Computed values

α-cristobalite SiO$_2$(101) with a single-silanol density of 4.9 nm⁻², band of the bend of OH bonded to Si (mixed with the Si-O stretch of OH bonded to Si; the lower in wavenumber of 2 such; 2 modes per cell) at the reacting site before the step O-H* + MoOCl4 → O-MoOCl3* + HCl, cell covering 1.6 square nanometres
functional: r2SCAN+rVV10
contrib. of named motion to band: 70 %